Calculated properties

[PBE] NbW2CrP2 in P4mm, No. 99: unit cell dimension a = 3.182 angstrom, unit-cell edge length c = 8.660 angstrom, density = 10.88 g/cm3, nearest-neighbor distance averaged over all atoms = 2.531 angstrom, closest atom–atom distance = 2.482 angstrom